Fe₂NiGa inverse Heusler alloy was studied in HSEsol (remark: without LO-TO splitting), where its top optical phonon equals 266 cm-1.
Within HSE06 hybrid DFT, tetragonal La₂GaNiB₂N₂ in P4̄m2, #115 is found to have a bulk modulus of 149 GPa.
tetragonal Rb₅NaO₂Te in P4/mmm, #123 was studied in TM, where its mean electron mass equals 0.36 m_e.
monoclinic MgCd₂Zn₃Se₆ in Cm, #8 was studied in r2SCAN meta-GGA, where its hole mass (harmonic mean over directions) equals 0.353 m_e.
Within LAK, trigonal Ba₂Ni₂Pt in P3̄m1, #164 is found to have a density of states within about 0.4 eV of the Fermi level of 0.772 states/eV per atom.
Within PBEsol+DMFT, tetragonal MnFe₂Pd₃ in P4/mmm, #123 (constrained to the MnFe₂Co₃ lattice) is found to have a largest lasting moment of a d shell in the paramagnet of 3.518 μB and a largest instantaneous moment of a d shell of 3.669 μB.
Within DFT-LDA, trigonal Bi₃Sb₂S in P3̄m1, #164 is found to have a bulk modulus of 67 GPa.
Within MACE-MPA-0 (machine-learned potential), tetragonal KCd₂InSe₄ in I4̄2m, #121 ((001) biaxial strain, ε = +2%) (remark: doubtful: it relaxed to a cell whose proportions differ from the given one's by over 8%) is found to have a lowest optical phonon at the zone centre (negative if imaginary) of 37.73 cm⁻¹.
monoclinic SnSi₂ in P2/m, #10 was studied in HSE06 hybrid DFT, where its volume equals 25 Å³/atom.
tetragonal MgLaY in I4mm, #107 was studied in BEEF-vdW, where its volume equals 32 Å³/atom.
Within DFT (PBEsol), Zr2CSi in Pmn21 is found to have an energy of formation of -0.6 eV/atom.
tetragonal ordered Ba₀.₇₅Ca₀.₂₅ in P4/mmm, #123 (constrained to the Ba₃Sr lattice) was studied in DFT (PBEsol) (remark: doubtful), where its resistivity from phonons at 300 K (in the basal plane) equals 86.58 μΩ cm, its resistivity from phonons at 300 K (along c) equals 101.5 μΩ cm, its electron-phonon coupling constant λ equals 0.410 and its electrons' mean free path at 300 K equals 4.398 nm.
Within DFT (PBEsol), orthorhombic ordered Mg₀.₅Cd₀.₅O in Pmmn, #59 is found to have a mean electron mass of 0.21 m_e.
Within r2SCAN meta-GGA, tetragonal InYSn₂ in P4/mmm, #123 is found to have a theoretical band gap of 0.0 eV.
Within DFT-LDA, cubic Cs₂SiH₆ in Fm3̄m, #225 is found to have a Poisson's ratio (Hill average) of 0.305, a longitudinal speed of sound in a polycrystal of 3.189 km/s, a transverse speed of sound in a polycrystal of 1.688 km/s and an elastic Debye temperature of 226.9 K.
Within PET-OMAD-S (machine-learned potential), TaNi2 in Immm is found to have a lowest optical phonon at the zone centre (negative if imaginary) of 169.3 cm⁻¹.
orthorhombic BeZn₂S₃ in Imm2, #44 was studied in PET-MAD-S 1.6 (machine-learned potential), where its volume equals 18 Å³/atom.
Within DFT (PBEsol), rhombohedral ordered In₀.₆Al₀.₄As in R3m, #160 is found to have a volume of 26 Å³/atom.
Within PET-OMAD-S (machine-learned potential), monoclinic La₂Ag₂O₅ in C2/m, #12 (external pressure of 4 GPa) is found to have a volume of 14 Å³/atom.
Within DFT-LDA, rhombohedral TlPbI₃ in R3̄, #148 (remark: doubtful: it includes the strain energy of another functional's geometry) is found to have an energy of formation of -0.9 eV/atom.
tetragonal MnCo₅Ni₂ in I4/mmm, #139 (constrained to the MnCo₅Pt₂ lattice) was studied in DFT (PBEsol), where its lowest optical phonon at the zone centre (negative if imaginary) equals 79.78 cm⁻¹.
LaZrTaO6 in P-31c was studied in DFT (PBEsol), where its bulk modulus equals 141 GPa.
tetragonal Ti₃Ta₃C₄N₂ in P4mm, #99 was studied in DFT (PBEsol), where its density of states within about 0.4 eV of the Fermi level equals 0.347 states/eV per atom, its shear modulus (Hill average) equals 209.3 GPa, its Young's modulus (Hill average) equals 513.8 GPa, its elastic constant C11 equals 582.9 GPa, its elastic constant C12 equals 237.3 GPa and its elastic constant C13 equals 123.4 GPa.
Within PET-OMAD-S (machine-learned potential), Pd2AgZn in Fm-3m (at 12 GPa) (remark: without LO-TO splitting) is found to have a top optical phonon of 235 cm-1.